1. MoP (space group P-6m2), free-standing 1.13 nm thick (11-20) film, 7 atomic layers, with 5.6 Cl atoms/nm² adsorbed in an ordered layer on the top face: RPBE on rescaled r2SCAN geometries (remark: functionals differ widely on its moments) maximum magnetic moment per atomic site 0.30 μ_B, minimum atomic magnetic moment m$_{min}$ (negative when opposite to the largest moment) 0.00 μ_B, sum of local magnetic moments per 15-atom cell 0.50 μ_B
2. TaN (space group P$\bar{6}$m2, no. 187), self-supporting film (orientation (11$\bar{2}$0), thickness 2.94 nm), number of atomic layers N = 20: RPBE on rescaled r2SCAN geometries maximum magnetic moment per atomic site 0.35 μ_B, minimum atomic magnetic moment m$_{min}$ (negative when opposite to the largest moment) 0.00 μ_B, sum of local magnetic moments per 40-atom cell 0.86 μ_B
3. ZrSi$_{2}$ (space group Cmcm, no. 63), free-standing wire, 0.42 nm across and running along [001],, 3-atom ZrSi$_{2}$ repeat unit: RPBE on rescaled r2SCAN geometries (remark: another spin state competes) maximum magnetic moment per atomic site 0.73 μ_B, minimum atomic magnetic moment m$_{min}$ (negative when opposite to the largest moment) -0.01 μ_B, sum of local magnetic moments per 3-atom cell 0.73 μ_B
4. Rh (space group Fm$\bar{3}$m, no. 225), (111) cleavage through a layer of substitutional Pb on Rh sites, lead sheet concentration 4.0/nm², equivalent to 1 in every 4 primitive planar cells, neutral supercell, split at an interlayer distance of 2.19 Å: r²SCAN (remark: r2SCAN probably overstates the clean faces' magnetism) largest magnetic moment on any atom after rigid separation by 2.2 Å 0.42 μ_B, largest site magnetic moment with the two halves moved rigidly far apart 0.41 μ_B